[GGA-PBEsol] NaTlZn₂F₆ (Pmm2, #25), at a pressure of 7.5 GPa: conduction-band effective mass = 0.58 mₑ
[r²SCAN] AlBN₂ (Pmma, #51), at a pressure of 4.5 GPa: conduction-band effective mass = 0.47 mₑ
[GGA-PBEsol] MgGa₂S₂Se₂ (C2, #5), +0.75% isotropic strain within the (001) plane: conduction-band effective mass = 0.21 mₑ
[vdW-DF] CdZn₅SeTe₅ (P3m1, #156), +0.8% isotropic strain within the (112̄0) plane: conduction-band effective mass = 0.10 mₑ
[PW91] Sr₂ZrSnO₆ (P4/mmm, #123): conduction-band effective mass = 0.33 mₑ
[r²SCAN] Al₄P₃As (R3m, #160): conduction-band effective mass = 0.33 mₑ
[PBE+D3(BJ)] MoAsF (R3m), +1.5% uniaxial strain along [1-100] (remark: doubtful): conduction-band effective mass = 0.92 mₑ
[GGA-PBE] Mg₂Zn₂TeSe₃ (Fmm2, #42), -0.75% isotropic strain within the (001) plane: conduction-band effective mass = 0.14 mₑ
[mBJ] chalcopyrite MgSiP2 (I-42d), -1.5% biaxial strain in the (001) plane: conduction-band effective mass = 0.39 mₑ
[DFT-LDA] Na2CdSe2 (Ibam), on the lattice of Na2ZnSe2: conduction-band effective mass = 0.16 mₑ
[GGA-PBE] MoSeTe (P6̄m2, #187) (remark: doubtful): conduction-band effective mass = 0.73 mₑ
[r²SCAN] Zr2N2S (P-3m1): conduction-band effective mass = 0.43 mₑ
[GGA-PBEsol] InGaAlN₃ (Cm, #8): conduction-band effective mass = 0.16 mₑ
[RPBE] NaLiTaNbO₆ (R3, #146): conduction-band effective mass = 1.36 mₑ
[GGA-PBE] HfSnTe4 (I-4), -2.4% biaxial strain in the (001) plane (remark: doubtful: the gap is so narrow that the bands may be inverted): conduction-band effective mass = 0.55 mₑ
[GGA-PBEsol] Cd₃Zn₃SeTe₅ (Cm, #8): conduction-band effective mass = 0.06 mₑ
[GGA-PBE] CsPbClI₂ (Pmmm, #47): conduction-band effective mass = 0.79 mₑ
[GGA-PBE] AgCuCl₂ (R3m, #160): conduction-band effective mass = 0.20 mₑ
[DFT-LDA] Li2TaNbO6 (R3), -0.8% biaxial strain in the (0001) plane (remark: doubtful): conduction-band effective mass = 1.17 mₑ
[r²SCAN] KAg2AsO4 (I-42m): conduction-band effective mass = 0.32 mₑ
[PBE+D3(BJ)] ZrCl4 (P2/c), +2.25% shear strain between [010] and [001] (remark: doubtful): conduction-band effective mass = 3.19 mₑ
[AM05] wurtzite silicon carbide, +2.4% isotropic strain within the (101̄0) plane: conduction-band effective mass = 0.36 mₑ; vs expt.: unstrained SiC (α, wurtzite, P63mc): electron mass = 0.6 m_e
[GLLB-SC] Al2AsSb (Pmn21), -4.5% uniaxial strain along [010], other dimensions held: conduction-band effective mass = 0.33 mₑ
[PBEsol+D3(BJ)] Cd₂I₃Cl (R3̄m, #166), +0.8% isotropic strain within the (0001) plane: conduction-band effective mass = 0.45 mₑ
[GGA-PBEsol] Ba₂ZrSnO₆ (P4/mmm, #123): conduction-band effective mass = 0.31 mₑ
[PBE+D3(BJ)] HfZrSn2S8 (P3m1), +1.6% biaxial strain in the (0001) plane: conduction-band effective mass = 0.65 mₑ
[revPBE] hafnium titanate (HfTiO₄) (P4̄m2, #115), same cell size and shape as HfSnO₄ (remark: doubtful): conduction-band effective mass = 1.22 mₑ
[GGA-PBEsol] Sn₃GeSi₂N₈ (Pm, #6), -2.4% isotropic strain within the (001) plane: conduction-band effective mass = 0.24 mₑ
[PBE+D3(BJ)] inverse spinel MgGa2O4 (Imma): conduction-band effective mass = 0.27 mₑ
[GGA-PBE] In₄GaP₅ (Imm2, #44), +3% uniaxial deformation along [001]: conduction-band effective mass = 0.03 mₑ
[MS2] Sr2CrN3 (P-1): conduction-band effective mass = 1.15 mₑ
[GFN1-xTB (tight binding)] β-silicon nitride, +0.75% isotropic strain within the (0001) plane: conduction-band effective mass = 1.24 mₑ; vs expt.: Si3N4 (amorphous): electron mass = 0.5 m_e (film, approximate value)